- In4B2P3As3 in P3m1: GGA-PBEsol lowest optical phonon at the zone centre (negative if imaginary) 27.55 cm⁻¹
- TlTe in I4/mcm, keeping the TlSe lattice: r²SCAN lowest optical phonon at the zone centre (negative if imaginary) 26.64 cm⁻¹
- C6H6BrN in P2_1/m, under 1.5 GPa: PET-OMAD-S+D3(BJ) (machine-learned potential) lowest optical phonon at the zone centre (negative if imaginary) 18.59 cm⁻¹
- epsilon-FeSi in P213, at 8 GPa: PET-OMat-S (machine-learned potential) lowest optical phonon at the zone centre (negative if imaginary) 217.3 cm⁻¹
- Ti3NbSi2 in Fmm2: PET-OMat-S (machine-learned potential) lowest optical phonon at the zone centre (negative if imaginary) 143.9 cm⁻¹
- Ti3MoC4 in R-3m: GGA-PBEsol lowest optical phonon at the zone centre (negative if imaginary) 128.2 cm⁻¹
- WPd4Ag in Pmmm: MACE-MPA-0 (machine-learned potential) lowest optical phonon at the zone centre (negative if imaginary) 63.55 cm⁻¹
- Hg3Zn2S5 in Cm: Stillinger-Weber (force field) lowest optical phonon at the zone centre (negative if imaginary) 56.45 cm⁻¹
- Rh7Au in Fm-3m: PET-OMat-S (machine-learned potential) lowest optical phonon at the zone centre (negative if imaginary) 95.53 cm⁻¹
- Sc6RuSe2 in P-62m: MACE-MPA-0 (machine-learned potential) lowest optical phonon at the zone centre (negative if imaginary) 51.43 cm⁻¹
- Mn3Zn11 in Immm: MACE-MPA-0 (machine-learned potential) lowest optical phonon at the zone centre (negative if imaginary) 31.06 cm⁻¹
- C6H9BrN2Se2 in C2/c: rVV10 lowest optical phonon at the zone centre (negative if imaginary) 20.88 cm⁻¹
- Pt6Cu3AlIn2 in C2/m: r²SCAN lowest optical phonon at the zone centre (negative if imaginary) 58.12 cm⁻¹
- Ta4ReWMnFe in Pmm2: PET-OMat-S (machine-learned potential) lowest optical phonon at the zone centre (negative if imaginary) 59.88 cm⁻¹
- Cu2ZnSiO4 in C2/m: MACE-MPA-0 (machine-learned potential) lowest optical phonon at the zone centre (negative if imaginary) 100.6 cm⁻¹
- CrSn2TaO8 in Immm: MACE-MPA-0 (machine-learned potential) lowest optical phonon at the zone centre (negative if imaginary) 78.25 cm⁻¹
- Cu12Sn3Sb in Fmm2: PET-MAD-S 1.6 (machine-learned potential) lowest optical phonon at the zone centre (negative if imaginary) 62.74 cm⁻¹
- MgNb2B6 in P6/mmm: PET-MAD-S 1.6 (machine-learned potential) lowest optical phonon at the zone centre (negative if imaginary) 214.7 cm⁻¹
- Co4Ni3Ga in I4/mmm: MACE-MPA-0 (machine-learned potential) lowest optical phonon at the zone centre (negative if imaginary) 125.3 cm⁻¹
- Ba2SrZr3O9 in Pmm2: SevenNet-0 (machine-learned potential) lowest optical phonon at the zone centre (negative if imaginary) 43.63 cm⁻¹
- AgInSe2 in P3m1: LDA lowest optical phonon at the zone centre (negative if imaginary) 26.94 cm⁻¹
- SbFeO3 in Pnma: PET-OMat-S (machine-learned potential) (remark: not the ground state) lowest optical phonon at the zone centre (negative if imaginary) 64.05 cm⁻¹
- SnSi4O9 in C2: GGA-PBEsol lowest optical phonon at the zone centre (negative if imaginary) 72.57 cm⁻¹, mean electronic relative permittivity 3.576, long-wavelength refractive index (mean over directions) 1.891
- Au2GaSb2 in Cmc2_1: r²SCAN lowest optical phonon at the zone centre (negative if imaginary) 28.18 cm⁻¹